Calculated properties

- α-alumina, V_O-Ca_Al pair, charge state 0, total spin 1/2, approximate point group C1: PBEsol on HSE06 geometries total net spin on aluminum atoms 0.52 electrons, total net spin on calcium atoms 0.18 electrons, total net spin on oxygen atoms 0.30 electrons
- wurtzite AlN (P63mc), Cr on Al's site, charge 0, spin 3/2, about Cs symmetry: r2SCAN on HSE06 geometries total net spin on aluminum atoms 0.11 electrons, total net spin on chromium atoms 2.73 electrons, total net spin on nitrogen atoms 0.16 electrons